At the HSE06 level, S on Si's site next to a vacancy of Si in diamond cubic Si (Fd-3m) (in its lowest form at each charge) (remark: the spin is unsure) shows an ε(+1/0) − E$_{VBM}$ at ΔV/V = -1.5% (hydrostatic) of 0.499 eV, an ε(+1/0) − E$_{VBM}$ at ΔV/V = +1.5% (hydrostatic) of 0.640 eV, a (+1/0) transition level above the valence band maximum under +2% biaxial (001) in-plane strain, for the lowest-energy orientation of 0.450 eV and a (+1/0) charge transition level above the VBM at +1% strain under uniaxial stress along [110], most favorable defect orientation of 0.551 eV.
At the HSE06 level, the Zn-vacancy pair ($\mathrm{Zn_{Al}}$–$\mathrm{V_{O}}$) in α-Al$_2$O$_3$ (global-minimum configuration found for each charge state) (remark: the supercell may bias an open shell's anisotropy; not checked against measurements) shows an ε(0/-1) − E$_{VBM}$ at ΔV/V = -1.5% (hydrostatic) of 3.962 eV, an ε(0/-1) − E$_{VBM}$ at ΔV/V = +1.5% (hydrostatic) of 3.984 eV, a thermodynamic transition level ε(0/-1) relative to the valence band maximum under -2% biaxial strain in the (001) plane of 3.855 eV, a thermodynamic transition level ε(0/-1) relative to the valence band maximum under +2% biaxial strain in the (001) plane of 3.885 eV, a (0/-1) charge transition level above the VBM at -1% strain under uniaxial stress along [100], most favorable defect orientation of 3.955 eV and a (0/-1) charge transition level above the VBM at +1% strain under uniaxial stress along [100], most favorable defect orientation of 3.962 eV.
At the HSE06 level, the F-Lu pair ($\mathrm{F_{O}}$–$\mathrm{Lu_{Hf}}$) in m-HfO$_2$ (global-minimum configuration found for each charge state) (remark: the supercell may bias an open shell's anisotropy; not checked against measurements) shows an ε(+1/0) − E$_{VBM}$ at ΔV/V = -1.5% (hydrostatic) of 0.249 eV, an ε(+1/0) − E$_{VBM}$ at ΔV/V = +1.5% (hydrostatic) of 0.244 eV, a thermodynamic transition level ε(+1/0) relative to the valence band maximum under -2% biaxial strain in the (001) plane of 0.276 eV, a thermodynamic transition level ε(+1/0) relative to the valence band maximum under +2% biaxial strain in the (001) plane of 0.254 eV, a (+1/0) charge transition level above the VBM at -1% strain under uniaxial stress along [100] of 0.256 eV and a (+1/0) charge transition level above the VBM at +1% strain under uniaxial stress along [100] of 0.220 eV.
At the HSE06 level, the Zn-Li pair ($\mathrm{Zn_{Ga}}$–$\mathrm{Li_{i}}$) in beta-Ga$_2$O$_3$ (C2/m) (global-minimum configuration found for each charge state) (remark: the supercell may bias an open shell's anisotropy; its two charges lie on unlike sites or axes; not checked against measurements) shows an ε(+1/0) − E$_{VBM}$ at ΔV/V = -1.5% (hydrostatic) of 0.521 eV, an ε(+1/0) − E$_{VBM}$ at ΔV/V = +1.5% (hydrostatic) of 0.531 eV, a thermodynamic transition level ε(+1/0) relative to the valence band maximum under +2% biaxial strain in the (001) plane of 0.533 eV, a (+1/0) charge transition level above the VBM at -1% strain under uniaxial stress along [100] of 0.497 eV and a (+1/0) charge transition level above the VBM at +1% strain under uniaxial stress along [100] of 0.551 eV.